Computed values

Formula; System; Theory; Remark; Result
Si(111) capped by a monolayer of F, one on each topmost Si; etch step (*Si)3SiF + FNO(g) → (*Si)2SiF2 + *Si(NO) (FNO breaking the Si-Si back bond), 1.15 nm^2 surface supercell; r2SCAN+rVV10; "this method missed its lab check on barriers; a lower path may exist; a structure isn't fully relaxed; its electronic state is in doubt; the path was followed in a higher electronic state"; activation barrier (from an intermediate) 0.54 eV
H-terminated Ge(001)-(2×1) under −1.5% biaxial strain; reaction H* + H* → H2(g) (recombinative desorption) at the two atoms of one dimer (Ge-H and Ge-H), periodic surface cell, 2.48 nm²; HSE06-D3(BJ)//r2SCAN+rVV10; r2SCAN+rVV10 missed its lab check on barriers; "activation barrier 2.25 eV; reverse barrier (from the adsorbed products) 0.94 eV"
amorphous SiO2 with 4.1 OH per nm²; "etch step (*O)2SiF2 + HF(g) → (*O)SiF3 + *OH (HF breaking the Si-O back bond; once the site has reacted with 1 HF), at a site where one Si atom starts bonded to F at 1.57, F at 1.57, O at 1.61, O at 1.61 Å, 1.45 nm² cell"; rev-vdW-DF2//r2SCAN+rVV10; "r2SCAN+rVV10 missed its lab check on barriers; one patch of a glass that a learned potential made; one site of one small amorphous model; the surface is metastable, as it has a lower form"; "activation barrier (from the adsorbed state) 1.45 eV; transition-state energy (relative to the separated reactants) 0.76 eV; reverse barrier 1.27 eV"
clean ZnO(10-10) surface (wurtzite, B4); reaction HfCl4 → HfCl3* + Cl* (dissociative adsorption), periodic surface cell, 1.34 nm²; r2SCAN+rVV10; this method missed its lab check on barriers; "activation barrier (from the adsorbed state) 0.39 eV; transition-state energy (relative to the separated reactants) -3.66 eV; reverse barrier 0.16 eV"
otherwise clean Si(001)-2×1 with one C atom in the nearest like top site not bonded to the site; "reaction BH2* → BH* + H* (decomposition of an adsorbed fragment; the group's H moves to a surface Si atom that is three or more bonds from its site, and its B atom bonds to a surface Si atom that is bonded to its site) at the two atoms of one dimer (Si-BH2 and Si-H), periodic surface cell, 2.36 nm²"; r2SCAN+rVV10; "this method missed its lab check on barriers; the reference surface relaxed to a lower form; the surface rearranged as it relaxed"; "activation barrier 1.16 eV; reverse barrier 0.76 eV"
β-Si3N4(0001) surface with 6.0 NH2/nm² and 6.0 NH/nm²; "reaction N-MoF5* + N2H4 → N-MoF4(NHNH2)* + HF (co-reactant's ligand exchange; following N-H* + MoF6 → N-MoF5* + HF; the grafted Mo is bonded to one N of the surface; one surface proton has also moved), periodic surface cell, 1.50 nm²"; RPBE//r2SCAN+rVV10; "r2SCAN+rVV10 missed its lab check on barriers; a higher saddle may lie on the way; the saddle covers only a later part of the step"; "activation barrier (from the adsorbed state) 0.34 eV; transition-state energy (relative to the separated reactants) 0.67 eV; reverse barrier (from the adsorbed products) 0.52 eV; overall barrier (largest rise from any state to a later one, desorption included) 0.67 eV"
zinc-blende ZnS(110), with one H2S for each top Zn, a third of them split into SH and H; reaction S-H* + MoO2Cl2 → S-MoO2Cl* + HCl (first ligand exchange), periodic surface cell, 1.22 nm²; rev-vdW-DF2//r2SCAN+rVV10; "r2SCAN+rVV10 missed its lab check on barriers; the reference surface relaxed to a lower form"; "activation barrier (from the adsorbed state) 0.76 eV; transition-state energy (relative to the separated reactants) 0.04 eV; reverse barrier (from the adsorbed products) 0.54 eV; overall barrier (largest rise from any state to a later one, desorption included) 0.76 eV"
amorphous Al2O3 surface bearing 7.2 OH groups per nm²; reaction CF3C2H4SH → C3H4F3S* + H* (by S-H scission), simulation cell cross-section 1.11 nm²; rev-vdW-DF2//r2SCAN+rVV10; "r2SCAN+rVV10 missed its lab check on barriers; a lower path may exist; one patch of a glass that a learned potential made; the slab has a lower form"; "activation barrier (from the adsorbed state) 0.80 eV; transition-state energy (relative to the separated reactants) -0.05 eV"
bare C54-TiSi2(001); "reaction HfCp2Me2 → Hf(C5H5)2Me* + Me* (with further changes of bonds; HfCp2Me2 = bis(cyclopentadienyl)dimethylhafnium), 1.57 nm² cell"; r2SCAN+rVV10; "this method missed its lab check on barriers; a lower path may exist; a lower, reacted state exists; the slab has a lower form"; activation barrier (from the adsorbed state) 0.72 eV
CaMgSi2O6 (amorphous); reaction Si-O + H2O → Si-OH + H-O of one molecule with one Si-O bond, local environment of one typical 1.59 Å bond: 4 O around the attacked Si, 1 Si and 2 Ca around the leaving O, whose remaining bonds make 129° and 130° with that bond; r2SCAN on r2SCAN+rVV10 geometries; "barely checked against measurements; a learned potential made the glass; other bonds change too; probably about 0.2 eV too low, to judge by coupled cluster on molecules; the search is unsure in glasses with a metal; the highest of 2 saddles; includes the molecule's move from another atom, where it may react more easily; the attacked bond doesn't fully break; a higher saddle may lie on the way"; activation barrier (from the molecule's lowest state beside the bond) 1.83 eV
H-capped InP(001)-2×2; reaction GaCH3(g) + H* → GaH(CH3)* (insertion in a surface bond) at a surface P atom, one H atom per surface dimer, 1.39 nm² supercell; r2SCAN+rVV10; not checked against measurements; "activation barrier (from the adsorbed state) 0.34 eV; transition-state energy (relative to the separated reactants) -0.47 eV; reverse barrier 1.31 eV"
Ti(0001) with its terrace covered by 0.8 Cl per nm²; etch step *TiCl2 + *Cl → TiCl3(g) (the Ti is an adatom, and takes Cl from the terrace), 1.19 nm^2 surface supercell; RPBE//r2SCAN+rVV10; "not checked against measurements; its electronic state is in doubt; other bonds change too; r2SCAN+rVV10's magnetism here may be an artefact"; "activation barrier 0.39 eV; reverse barrier (from the adsorbed products) 0.23 eV"
HfSiO4 (amorphous); reaction Hf-O + H2O → Hf-OH + H-O of one molecule with one Hf-O bond, for the bond with the lowest-energy transition state found; rev-vdW-DF2 on r2SCAN+rVV10 geometries; "barely checked against measurements; a learned potential made the glass; probably about 0.2 eV too low, to judge by coupled cluster on molecules; the search is unsure in glasses with a metal; the molecule may have easier ways to react; the attacked bond doesn't fully break"; activation barrier (from the molecule's lowest state beside the bond) 0.44 eV
aminated monoclinic HfO2(001) surface carrying 3.8 μ-NH2 and 3.8 μ-OH groups per nm²; etch step *Hf + *NH2 + HF(g) + NH3(g) → *Hf-F + NH3(g) + NH3(g) (HF turning NH2 into NH3, with NH3 as the proton's relay), 1.06 nm^2 surface supercell; HSE06-D3(BJ)//r2SCAN+rVV10; "not checked against measurements; a lower path may exist; the surface is metastable, as it has a lower form"; "activation barrier (from the adsorbed state) 0.08 eV; transition-state energy (relative to the separated reactants) -1.16 eV; reverse barrier (from the adsorbed products) 0.67 eV"
bare anatase TiO2(101); "etch step *TiF + HF(g) → *TiF-F + H (on 1 O) (HF splitting its H-F bond; once the site has reacted with 1 HF), 1.16 nm^2 surface supercell"; HSE06-D3(BJ)//r2SCAN+rVV10; not checked against measurements; "activation barrier (from the adsorbed state) 1.15 eV; transition-state energy (relative to the separated reactants) 0.44 eV; reverse barrier 0.08 eV"
clean Cu(111); "reaction C2H3O2* + NH3 → AcOH + NH2* at a full inhibitor layer of acetic acid (bound by AcOH → C2H3O2* + ½ H2; 6.7 per nm²), simulation cell cross-section 1.48 nm²"; optB88-vdW//r2SCAN+rVV10; "r2SCAN+rVV10 missed its lab check on layers' densities and losses; includes a rearrangement of the surface; other bonds change too"; activation barrier (from the adsorbed state) 0.75 eV